Simulation summary

Ag$_{2}$CaBa$_{2}$S$_{4}$ in C2/m, No. 12 was studied in r2SCAN+rVV10, where its rms displacement at 298 K (Ag, a) equals 0.144 Å, its rms displacement at 298 K (Ag, b) equals 0.135 Å, its rms displacement at 298 K (Ag, c) equals 0.146 Å, its rms displacement at 298 K (Ba, a) equals 0.098 Å, its rms displacement at 298 K (Ba, b) equals 0.100 Å and its rms displacement at 298 K (Ba, c) equals 0.102 Å.